Calculated properties

At the r²SCAN shifted to the HSE06 gap level, SnY12Si4S28 (P1) shows a long-wavelength refractive index of 2.53, an electronic part of the relative permittivity (ε_el) of 6.38, a 589 nm refractive index of 2.67, a long-wavelength refractive-index anisotropy of 0.011, a birefringence Δn at 589 nm of 0.007 and an E_onset (direct absorption, α = 1/μm) of 2.74 eV.

According to r2SCAN meta-GGA, AlCo6Ge (P4/mmm) has a formation energy per atom of -0.05 eV/atom.

According to r2SCAN meta-GGA, MgRu2B2 (P4/mbm) has a volume-normalized absorption cross section of a small nanosphere in water (400–700 nm) of 17 μm²/μm³ and a volume-normalized absorption cross section of a small nanosphere in water (700–1350 nm) of 4.1 μm²/μm³.

According to r2SCAN meta-GGA, GaPtPdBa (R3m) has a resistivity × MFP, worst axis of 49.2 ×10⁻¹⁶ Ω m².

At the r²SCAN+rVV10 level, NbS2Cl2 (C2/m) shows a C46 of -0.5 GPa.

At the r²SCAN + spin-orbit coupling level, cesium peroxide (Cs2O2) (Immm) shows a SOC-induced valence-band spin splitting of 0.00 meV, a k-linear spin-splitting coefficient of the valence band of 0.00 eV Å, a spin splitting of the conduction band of 0.00 meV and a conduction-band spin-splitting constant α of 0.00 eV Å.

At the HSE06 hybrid DFT level, C16H8S4Se4 (P-1) shows a computed smallest direct gap of 3.49 eV and a computed band gap including spin-orbit coupling of 3.42 eV.

At the r²SCAN+U level, NaMnMoF6 (P-31c) shows a magnitude of the Mn quadrupole coupling constant of 25.1 MHz, a highest Mn NQR frequency of 7.54 MHz, an EFG tensor eigenvalue V_zz for Mo of 2.97 ×10²¹ V/m², an asymmetry parameter η of the Mo EFG tensor of 0.00, a magnitude of the Mo quadrupole coupling constant of 1.58 MHz and a highest Mo NQR frequency of 0.474 MHz.